First-principles data

B3LYP-D4/C-PCM run on the second intermediate in the aqueous oxidation of the Ge-H bond of GeF3-H by HO2⁻, 3 further explicit waters, etchant at 1 mol/L, multistep oxidation; at this point: adduct finished: Ge–H_LG distance (LG: leaving group) = 1.524 Å, Ge–O distance to the incoming group = 1.837 Å, new bond–leaving group bond angle = 127 degrees
ωB97X-D3(BJ) run on gaseous GeH2(OH)⁻, singlet, anion of: dihydrido(hydroxo)germanium finished: center–ligand internuclear distance R(Ge–H) = 1.630 Å, Ge–O separation = 1.901 Å, H–Ge–H valence angle = 91 degrees, angle between the Ge–H and Ge–O bonds = 97 degrees
B3LYP-D4/C-PCM run on transition state in the aqueous cleavage of the Ge-H bond of GeH(GeH3)2-H (a cluster model of germanium) by HF2⁻, 6 further explicit waters, etchant at 1 mol/L, direct path with no adduct; at this point: Ge-F forms, Ge-H breaks and H transfer finished: Ge–H_LG distance (LG: leaving group) = 1.955 Å, magnitude of the imaginary vibrational frequency = 536 cm^-1, Ge···F distance for the bond being formed = 2.021 Å, angle between the forming bond and the leaving-group bond = 178 degrees
B3LYP-D4/C-PCM run on the transition state in the aqueous oxidation of the Ge-H bond of Ge(GeH3)2(OH)-H (a cluster model of germanium) by HO2⁻, 3 further explicit waters, etchant at 1 mol/L, one-step oxidation; at this point: Ge-O forms, H-O forms, Ge-H breaks, O-O breaks and 2 H transfers finished: Ge–H_LG distance (LG: leaving group) = 1.673 Å, magnitude of the imaginary vibrational frequency = 792 cm^-1, Ge···O distance for the bond being formed = 2.841 Å, angle between the forming bond and the leaving-group bond = 14 degrees
ωB97X-D3(BJ) run on gaseous GeH2Et⁺, singlet, cation of: ethyldihydridogermanium finished: center–ligand internuclear distance R(Ge–H) = 1.524 Å, center–ligand internuclear distance R(Ge–C) = 1.906 Å, angle between the Ge–C and Ge–H bonds = 122 degrees, H–Ge–H valence angle = 116 degrees
B3LYP-D4/C-PCM run on transition state in the aqueous cleavage of the Ge-H bond of Ge(GeH3)3-H (a cluster model of germanium) by water, 3 further explicit waters, in pure water, direct path with no adduct; at this point: Ge-O forms, Ge-H breaks and 4 H transfers finished: Ge–H_LG distance (LG: leaving group) = 1.819 Å, magnitude of the imaginary vibrational frequency = 425 cm^-1, Ge···O distance for the bond being formed = 2.121 Å, angle between the forming bond and the leaving-group bond = 172 degrees
ωB97X-D3(BJ) run on gaseous GeH3(SMe)⁺, doublet, cation of: (methanethiolato)germane finished: center–ligand internuclear distance R(Ge–H) = 1.516 Å, Ge–S separation = 2.328 Å, narrowest H–Ge–H angle = 115 degrees, ∠(H–Ge–H)_max = 117 degrees, smallest H–Ge–S bond angle = 101 degrees, θ_max(H–Ge–S) = 102 degrees
B3LYP-D4/C-PCM run on the intermediate in the aqueous oxidation of the Ge-H bond of GeH(SiH3)F-H (a cluster model of SiGe) by H2O2, 3 further explicit waters, etchant at 1 mol/L, multistep oxidation; at this point: adduct finished: Ge–H_LG distance (LG: leaving group) = 1.535 Å, Ge–O distance to the incoming group = 2.015 Å, new bond–leaving group bond angle = 92 degrees